Computed values

Formula & Space group & System & Theory & Distance from the Ge atom to its nearest neighbour, Al (charge 0) [Å] & Displacement of the Ge atom from the lattice site (charge 0) [Å] \\
\hline
ordered In0.75Al0.25As & P-43m, no. 215 & germanium-for-arsenic substitution (Ge_As), alloy with an ordered atomic arrangement & HSE06 & 2.47 & 0.10 \\